Computed values

We ran MS-PBEl on orthorhombic K2CuAgHf2S6 (Amm2) (remark: doubtful: it includes the strain energy of another functional's geometry) and found that its enthalpy of formation is -1.19 eV atom⁻¹.